Computed values

In the lab, ZnO (P63mc) shows a band gap of 3.44 eV. At the r2SCAN+D4 level, B4 zinc(II) oxide shows a theoretical largest energy gap near the Fermi level of 1.251 eV and a theoretical E_LUMO − E_HOMO of 1.251 eV.

According to DFT (r2SCAN), the point defect Hf_Zr in zirconium carbosulfide MAX phase (1-in-16 replacement) has an a-axis length of 3.425 Å, a cell parameter along the c axis of 12.18 Å, a ⟨d⟩ from the doped site to its 3 NNs of 2.289 Å and a ΔV_atom/V_atom of -0.286 %.